First-principles data

According to HSEsol, W2Ru5Co (Amm2) has a density of states within about 0.4 eV of the Fermi level of 0.617 states/eV per atom.